Crystal & Symmetry & System & Method & Density of states within about 0.4 eV of the Fermi energy [states/eV per atom] \\
\hline
Ta3Al5 & P4/mmm & Si substituting for Al (next to 8 Al and 4 Ta), 5% Si & PBE & 0.449 \\